DFT results

crystal  space group  method  remark  result
PbCrF$_{4}$  C2/m, monoclinic  r2SCAN  -  average Cr-site bond length (4 nearest neighbors) 1.972 Å
Hg2SnSiAs4  Ama2  PBEsol  -  E − E(I$\bar{4}$ ordering) 81.56 meV per atom
Ti$_{2}$Nb$_{3}$Ru$_{5}$  P4/mmm, tetragonal  LDA  doubtful: it includes the strain energy of another functional's geometry  heat of formation -0.40 eV atom⁻¹
Pd$_{10}$AlGaAs$_{2}$  I4/mmm, tetragonal  SCAN  doubtful: it includes the strain energy of another functional's geometry  heat of formation -0.60 eV atom⁻¹
AsNO  I2$_{1}$2$_{1}$2$_{1}$, orthorhombic  r2SCAN-L  -  effective mass of electrons 0.50 m₀
RuCuPtAl  F-43m  LDA  doubtful  magnetic moment per atom 0.00 μB/atom
LiIrSn$_{2}$  Cmcm, orthorhombic  PBEsol  -  mean atomic volume 19.8 A^3/atom
Sr$_{6}$ZnIn  Cmmm, orthorhombic  r2SCAN  -  mean atomic volume 43.5 A^3/atom